DFT results

neutral P atom interacting with a neutral Ar atom in vacuum, lowest electronic state found, classical scattering by the repulsive part of the potential, by centre-of-mass energy by scalar-relativistic Hartree-Fock (remark: not checked against measurements) => momentum-transfer cross section (at 100 eV) 3.44 Å², momentum-transfer cross section (at 300 eV) 1.88 Å², momentum-transfer cross section (at 1000 eV) 0.801 Å², momentum-transfer cross section (at 3000 eV) 0.341 Å²
monoclinic (P21/c) HfO2 with Zr on 50% of the cation sites, with the dopants filling adjacent cation planes in turn, normal to the polar phase's b axis, stress-free, Hf16Zr16O64 cell by r2SCAN+rVV10 => density 8.000 g/cm³, effective polar phonon frequency 348 cm-1
AlN, hydrogen on the nitrogen site (H(N)), neutral, H relaxed off the site, like an interstitial beside a vacancy, 1e20 defects/cm³, averaged over directions by PBEsol (partly with r2SCAN force constants) + T-matrix and Boltzmann transport (remark: the same calculation in r2SCAN missed its lab check) => lattice thermal conductivity at 300 K (free paths limited by boundaries to 20 nm) 26.8 W/(m K), lattice thermal conductivity at 300 K (free paths limited by boundaries to 100 nm) 51.8 W/(m K), lattice thermal conductivity at 300 K (free paths limited by boundaries to 1000 nm) 80.9 W/(m K)
clean Si(001)-2×1, calculated in a cell of four dimers, neutral Ge atom on Si's site, 1.18 nm² cell by HSE06-D3(BJ)//r2SCAN+rVV10 (remark: its k-points omit Γ, so the gap may be too wide) => calculated gap of the thin slab with its surface states (with Ge in the sixth atomic layer) 0.80 eV, highest occupied level of the slab (with Ge in the sixth atomic layer, relative to vacuum) -5.48 eV, lowest unoccupied level of the slab (with Ge in the sixth atomic layer, relative to vacuum) -4.68 eV, calculated gap of the thin slab with its surface states (with Ge in the ninth atomic layer) 0.80 eV, highest occupied level of the slab (with Ge in the ninth atomic layer, relative to vacuum) -5.48 eV, lowest unoccupied level of the slab (with Ge in the ninth atomic layer, relative to vacuum) -4.68 eV
otherwise clean silicon (001)-(2×1) surface, reaction GeH3* → GeH2* + H* (decomposition of an adsorbed fragment; the group's H moves to a surface Si atom that is three or more bonds from its site, and its Ge atom bonds to a surface Si atom that is two bonds from its site) at the two atoms of one dimer (Si-GeH3 and Si-H), 2.36 nm² cell by RPBE//r2SCAN+rVV10 (remark: not checked against measurements; the path was followed in a higher electronic state) => reaction energy -0.44 eV
HfZrO₄ (Pc, #7), hydrogen at an interstitial site (Hᵢ), polar orthorhombic phase, Hf and Zr in alternate (001) planes, charge +1, atom: Hf with 7 O at 2.08 to 2.19 Å and 1 H at 2.46 Å, 2.5 Å from the defect by HSE06 ΔSCF on r2SCAN geometries (remark: such values missed their lab check, which had only other elements; the frozen core may make Hf's shifts 10 to 20% too large) => core-level Hf 4f binding-energy shift (relative to the perfect crystal) 0.26 eV
Al₃Ti (I4/mmm, #139), freestanding 0.69-nm-thick (112)-oriented thin film, D022 structure, 3 atomic layers, 300 K, current along [1-10] by RPBE on rescaled r2SCAN geometries (remark: not checked against measurements; functionals differ widely on its moments) => ballistic conductance per width 4.05 G₀/nm, ballistic conductance per cross-sectional area 0.451 ×10¹⁵ S/m², ratio to the bulk's ballistic conductance per area 0.943, ratio to the bulk's conductivity (at the same constant relaxation time) 0.505, share of the ballistic conductance in the majority spin channel 38 %
interstitial H at the coincidence interface of C54 TiSi2(001) with two sheets of graphene, most stable interstitial site, one solute atom per 0.59 nm², matched at 1:4 surface cells, rotated by 0.1°, graphene strained by -2.8% and -3.4%, with a the shortest axis and c the longest by r2SCAN+rVV10 (remark: not checked against measurements; an idealized interface, with no sites tried inside the graphene) => segregation energy from an interstitial site in bulk TiSi2 (negative if bound) -0.75 eV
the gas-phase dissociative electron attachment e⁻ + SiF2I → SiFI + F⁻ by r2SCAN-D4//ωB97X-D3(BJ) (remark: not checked against measurements) => thermochemical threshold energy at 0 K 1.62 eV
cubic In₂O₃, tantalum on the indium site (Ta(In)), in its lowest form at each charge by r²SCAN (remark: not checked against measurements) => lowest principal value of the elastic dipole (positive if it expands the crystal) (charge +2, Fermi level at the valence band top) -2.0 eV, middle principal value of the elastic dipole (positive if it expands the crystal) (charge +2, Fermi level at the valence band top) -1.9 eV, highest principal value of the elastic dipole (positive if it expands the crystal) (charge +2, Fermi level at the valence band top) -1.3 eV
transition state of the gas-phase abstraction Ru(Me-amd)2(CO)2 + H → Ru(CH3NC(CH3)NCH2)(Me-amd)(CO)2 + H2, doublet path; Me-amd: N,N'-dimethylacetamidinate by ωB97X-D3(BJ) => magnitude of the imaginary frequency 900 cm-1, total Hirshfeld charge on the first reactant's atoms 0.05 e, net spin population on the first reactant's atoms 0.45
aqueous species MoF₅(H₂O)⁻, octahedral, triplet by ωB97M-V/SMD//B3LYP-D4 with no outer waters => lowest Wiberg bond order from Mo to F 0.54, highest Wiberg bond order from Mo to F 0.60, Wiberg bond order from Mo to water 0.29
Sc-doped wurtzite GaN with Sc on 33.3% of cation sites, filling adjacent (0001) planes one after another, stress-free, Ga32Sc16N48 cell, single domain by HSE (remark: not checked against measurements) => elastic constant C11 298 GPa, elastic constant C12 123 GPa, elastic constant C13 113 GPa, elastic constant C33 291 GPa, elastic constant C44 64 GPa
cleavage of the AlCl–Cl bond in gas-phase AlCl₂ by PBE0-D3(BJ)//ωB97X-D3(BJ) (remark: not checked against measurements) => bond dissociation energy at 0 K 3.11 eV
amorphous In-Zn oxide (In:Zn = 1:1), O atom (bonded to 3 In and 1 Zn; 2.85 Å from the defect) at an O vacancy (charge 0; the missing O was bonded to 1 In and 3 Zn; nearest metals In at 1.5 Å, Zn at 1.7 Å, Zn at 2.4 Å, Zn at 2.4 Å and In at 3.4 Å) by r²SCAN (remark: such values missed their lab check; a learned potential made the glass) => quadrupole coupling C_Q of ¹⁷O 1.84 MHz, field-gradient asymmetry η 0.77
reaction Rh(chd)* → Rh* + chd* on Rh(211), chd: 1,3-cyclohexadiene by optB88-vdW//rev-vdW-DF2 (remark: the same calculation in rev-vdW-DF2 missed its lab check) => activation barrier from the adsorbed reactant 0.81 eV